First-principles data

At the r²SCAN level, neutral V_O in Ga2 O1 Ti6 (#225) (simulation box of 36 atoms) shows an average outward displacement of the defect's nearest neighbors of -0.046 Å and a maximum host-atom displacement Δr_max of 0.046 Å.

According to r²SCAN, neutral V_Hf (site 2 of 2) in Hf4 In5 Mg1 (#123) (simulation box of 40 atoms) has an average outward displacement of the defect's nearest neighbors of -0.048 Å and a maximum host-atom displacement Δr_max of 0.100 Å.

At the r²SCAN level, neutral Cu_Fe in Cu1 Fe1 O3 (#148) (simulation box of 40 atoms) (remark: not the ground state) shows an average outward displacement of the defect's nearest neighbors of 0.110 Å and a maximum host-atom displacement Δr_max of 0.212 Å.

According to r²SCAN, neutral V_Zn (site 2 of 4) in S1 Se6 Zn7 (#44) (simulation box of 28 atoms) has an average outward displacement of the defect's nearest neighbors of -0.065 Å and a maximum host-atom displacement Δr_max of 0.161 Å.